Computed values

* reaction Ir(C2H4)2(acac)* → Ir(C2H4)(acac)* + C2H4* on Ir(100), acac: acetylacetonate: rev-vdW-DF2 (remark: it probably has a faster way to split) Ir-C distance in the transition state (breaking bond) 2.31 Å, magnitude of the transition state's imaginary frequency (rigid slab) 149 cm-1, net Bader charge on the adsorbate in the transition state -0.29 e, zero-point correction to the forward barrier -0.04 eV